Calculated properties

According to r²SCAN, the (010) facet of Os2GeP2S (space group Pm, #6) has a work function of 4.8 eV.
According to r²SCAN, the (11-23) facet of Hf6O (space group R-3, #148) has a work function of 3.9 eV.
At the r2SCAN+rVV10 level, the (20-21) facet of Be3Pd2Zr (space group P6/mmm, #191) shows a work function of 4.2 eV.
At the r²SCAN level, the (101) facet of Pd2LaBaO4 (space group P4/mmm, #123) shows a work function of 3.2 eV.
At the r²SCAN level, the (001) facet of Th3As4 (space group Pnma, #62) shows a work function of 5.0 eV.
According to r²SCAN, the (201) facet of Zr2Y2N3 (space group C2/m, #12) has a work function of 3.2 eV.
At the GGA-PBEsol level, the (110) surface of Sc3ZnO (space group Pm-3m) shows a work function of 2.8 eV.
According to r²SCAN, the (001) facet of alpha-moly disilicide (space group I4/mmm, #139) has a work function of 4.6 eV. When MoSi2 (I4/mmm) is measured, the work function is 4.73 eV.
According to r²SCAN, the (150) facet of PtLaGe2 (space group Immm, #71) has a work function of 3.7 eV.
At the r²SCAN level, the (310) surface of ScTi4C4O (space group I4/m) shows a work function of 3.6 eV.
At the r²SCAN level, the (100) facet of rock-salt indium monophosphide shows a work function of 4.7 eV. In experiments on InP (F-43m), the work function is 4.65 eV ((100) face, cleaned and annealed surface, UV photoemission).
At the r²SCAN level, the (130) facet of Ta2ScC3 (space group Immm, #71) shows a work function of 3.6 eV.
According to r²SCAN, the (112) facet of Co4Ca (space group I4/mmm, #139) has a work function of 3.8 eV.
At the r2SCAN+rVV10 level, the (10-12) surface of TaAu2 (space group P6/mmm) shows a work function of 4.7 eV.
According to r²SCAN, the (0001) surface of Sc2MoTc3 (space group P63/mmc) has a work function of 2.9 eV.
According to r²SCAN, the (210) facet of cubic perovskite barium ruthenium trioxide has a work function of 3.1 eV.
According to r²SCAN, the (0001) facet of NiCo3 (space group P6_3/mmc, #194) has a work function of 4.9 eV.
At the r²SCAN level, the (101) surface of OsO2 (space group P42/mnm) shows a work function of 5.0 eV.
According to r²SCAN, the (10-14) facet of ScYSe2 (space group R-3m, #166) has a work function of 2.9 eV.
At the r2SCAN+rVV10 level, the (001) facet of Y5GeTe4 (space group I4/m, #87) shows a work function of 3.1 eV.
According to r²SCAN, the (10-17) surface of V2CH (space group R-3m) has a work function of 3.8 eV.
According to r²SCAN, the (210) facet of AlPtNb6 (space group Pm-3, #200) has a work function of 4.2 eV.
At the r²SCAN level, the (001) surface of Hf2NbAl (space group Cmcm) shows a work function of 4.3 eV.
According to r2SCAN+rVV10, the (210) facet of AlTcSc2 (space group Fm-3m, #225) has a work function of 3.6 eV.